DFT results

CaAs [P6̄2m, #189] by rev-vdW-DF2 -> crystal density 3.68 g/cc, formation energy with respect to competing phases -29 meV per atom, D(EF) 0.09 per eV per atom
Sc2Ge2O7 [P-1] by DFT-r2SCAN -> crystal density 4.39 g/cc, formation energy with respect to competing phases 90 meV per atom, E_coh 5.93 eV per atom
Th₂LiS₃ [P3̄m1, #164] by DFT-r2SCAN -> crystal density 7.01 g/cc, formation energy with respect to competing phases 13 meV per atom, E_coh 5.69 eV per atom, D(EF) 0.27 per eV per atom
rock-salt YSb by DFT-r2SCAN -> crystal density 5.84 g/cc, formation energy with respect to competing phases -307 meV per atom, E_coh 4.73 eV per atom, D(EF) 0.11 per eV per atom; vs expt.: density 5.97 g/cm³ (cubic), cohesive energy 911 kJ/mol, or 4.72 eV per atom (heats of formation)
PdSe [P4₂/m, #84] by DFT-r2SCAN -> crystal density 7.68 g/cc, formation energy with respect to competing phases -22 meV per atom, E_coh 3.70 eV per atom, D(EF) 0.05 per eV per atom; vs expt.: density 7.8 g/cm³
paramelaconite (Cu₄O₃) by r²SCAN+U -> crystal density 6.02 g/cc, formation energy with respect to competing phases 4 meV per atom; vs expt.: density 6.04 g/cm³ (paramelaconite, tetragonal)
NbKCl₆ [F4̄3m, #216] by r²SCAN+rVV10 -> crystal density 2.46 g/cc, formation energy with respect to competing phases 23 meV per atom, E_coh 3.72 eV per atom
CoFeMn₆ [P4/mmm, #123] by DFT-r2SCAN -> crystal density 7.24 g/cc, formation energy with respect to competing phases 59 meV per atom, E_coh 3.62 eV per atom, D(EF) 0.35 per eV per atom
Cr3Si-type V₃Ge by DFT-r2SCAN -> crystal density 7.05 g/cc, formation energy with respect to competing phases -71 meV per atom, E_coh 4.86 eV per atom, D(EF) 1.31 per eV per atom
Al₄Co₂Mn [P4/mmm, #123] by DFT-r2SCAN -> crystal density 4.98 g/cc, formation energy with respect to competing phases 67 meV per atom, E_coh 4.23 eV per atom, D(EF) 0.39 per eV per atom
Nb₂Ti₃B₆ [Cmmm, #65] by DFT-r2SCAN -> crystal density 5.77 g/cc, formation energy with respect to competing phases 0 meV per atom, E_coh 6.77 eV per atom, D(EF) 0.30 per eV per atom
W₂ScLiO₈ [C2/c, #15] by r²SCAN+rVV10 -> crystal density 6.79 g/cc, formation energy with respect to competing phases -41 meV per atom, E_coh 6.54 eV per atom
Sb₄TeS₂ [R3̄m, #166] by r²SCAN+rVV10 -> crystal density 5.74 g/cc, formation energy with respect to competing phases 84 meV per atom, E_coh 2.93 eV per atom, D(EF) 0.05 per eV per atom
In₇Ni₂La₃ [Cmmm, #65] by DFT-r2SCAN -> crystal density 7.43 g/cc, formation energy with respect to competing phases 21 meV per atom, E_coh 3.70 eV per atom, D(EF) 0.57 per eV per atom
AgCuAl2S4 [I-42m] by r²SCAN+rVV10 -> crystal density 3.77 g/cc, formation energy with respect to competing phases 38 meV per atom, E_coh 4.28 eV per atom
AlInO₂ [Pna2₁, #33] by r²SCAN+rVV10 -> crystal density 4.55 g/cc, formation energy with respect to competing phases 209 meV per atom, E_coh 5.32 eV per atom
DyTiSbO6 [P312] by r²SCAN+rVV10 -> crystal density 6.38 g/cc, formation energy with respect to competing phases 30 meV per atom
Ga₄As₃P [P4̄3m, #215] by DFT-r2SCAN -> crystal density 5.03 g/cc, formation energy with respect to competing phases 6 meV per atom
CoBaO₂ [P3₁21, #152] by DFT-r2SCAN -> crystal density 5.73 g/cc, formation energy with respect to competing phases 13 meV per atom, E_coh 5.12 eV per atom
N-Nb₂O₅ by r²SCAN+rVV10 -> crystal density 4.49 g/cc, formation energy with respect to competing phases 26 meV per atom, E_coh 6.88 eV per atom; vs expt.: Nb2O5 (phase not stated): density 4.46 g/cm³, cohesive energy 6.85 eV per atom (atomization enthalpy at 298 K, from measured heats, thermochemical cycle)
MoLuO₄ [P1̄, #2] by r²SCAN+rVV10 -> crystal density 7.48 g/cc, formation energy with respect to competing phases 77 meV per atom, E_coh 6.51 eV per atom
CuTl₂AsO₄ [P2₁, #4] by DFT-r2SCAN -> crystal density 7.34 g/cc, formation energy with respect to competing phases 34 meV per atom, E_coh 3.85 eV per atom
Sc₃Sb₂Se [C2/m, #12] by r²SCAN+rVV10 -> crystal density 5.39 g/cc, formation energy with respect to competing phases 18 meV per atom, E_coh 4.84 eV per atom, D(EF) 0.35 per eV per atom
Cu4Au3Al [P4/mmm] by DFT-r2SCAN -> crystal density 12.79 g/cc, formation energy with respect to competing phases 26 meV per atom, E_coh 3.81 eV per atom, D(EF) 0.29 per eV per atom